Computed values

Task: estimate the PBEsol+D3 result for MgHg₃STe₃ (space group Amm2).
Answer: formation energy -0.29 eV/atom

Q: What does r²SCAN give for a neutral Pt self-interstitial (Ptᵢ) in Pt₅AlSn (space group P4/mmm) (28-atom cell)?
A: The density of states within about 0.4 eV of the Fermi level is 0.418 states/eV per atom.

Task: estimate the HSE06 result for the (100) surface of VSnO4 (space group I41md) (9.8 Å film).
Answer: work function 5.62 eV

Q: What does r²SCAN+D4 give for the Cu₃Al(11-20) surface (space group P3m1) (4.0 Å film)?
A: The density of states within about 0.2 eV of the Fermi level is 0.451 states/eV per atom.

Q: What does PET-OMAD-S (machine-learned potential) give for a neutral Pd monovacancy (V_Pd) (site 2 of 4) in Mg₂TiPd₉ (space group P4/mmm) (48-atom cell, from the pure elements)?
A: The formation energy is 1.39 eV.

Q: What does HISS give for the (001) surface of Fe2CoPt3 (space group P2/m) (13.0 Å film)?
A: The work function is 4.82 eV.

Task: estimate the PBEsol+SOC result for Si substituting for B in CrGaB2O6 (space group R-3) (1 in 8).
Answer: net spin moment of the cell 13 μB, largest spin moment on one atom 3.222 μB and largest orbital moment on one atom, in size 0.034 μB

Task: estimate the r²SCAN+SOC result for a neutral Ga-on-Ti antisite in Ti3Ir2Ga3 (space group P-62m) (24-atom cell).
Answer: density of states within about 0.4 eV of the Fermi level 0.436 states/eV per atom